BeTe (110) covered by NiGe; DFT-r2SCAN; interfacial energy σ: 1.39 J m-2
GaAs (001) covered by Be; DFT-r2SCAN; interfacial energy σ: 1.60 J m-2
V3Ge on Ge(110); DFT-r2SCAN; interfacial energy σ: 0.972 J m-2
In₂AsP (001) covered by Zn; DFT-r2SCAN; interfacial energy σ: 0.476 J m-2
GaAs (110) covered by Sc₃Si₅; DFT-r2SCAN; interfacial energy σ: 0.150 J m-2
InP (001) covered by AuAl₂; DFT-r2SCAN; interfacial energy σ: 0.704 J m-2
InGaP₂ (001) covered by Cr₃Si; DFT-r2SCAN; interfacial energy σ: 1.63 J m-2
W on GaSb(110); DFT-r2SCAN; interfacial energy σ: 1.66 J m-2
Cd₂SeTe (001) covered by ZrSi; DFT-r2SCAN; interfacial energy σ: 0.164 J m-2
Ga₂AsSb (110) covered by Sb; DFT-r2SCAN; interfacial energy σ: 0.576 J m-2
ZnTe (110) covered by Pt; DFT-r2SCAN; interfacial energy σ: 0.445 J m-2
SiGe (001) covered by Os; DFT-r2SCAN; interfacial energy σ: 1.51 J m-2